1. CH3C(N)NC(ads) → CH2C(N)NC(ads) + H(ads) on RuAl(110) with mixed Al/Ru termination: harmonic transition-state theory on optB88-vdW//rev-vdW-DF2 (remark: the same calculation in rev-vdW-DF2 missed its lab check on barriers) log10 of the forward rate constant in s⁻¹ (200 °C) 2.0, log10 of the forward rate constant in s⁻¹ (300 °C) 3.8, log10 of the forward rate constant in s⁻¹ (400 °C) 5.0, log10 of the backward rate constant in s⁻¹ (300 °C, per site at unit coverages) 5.7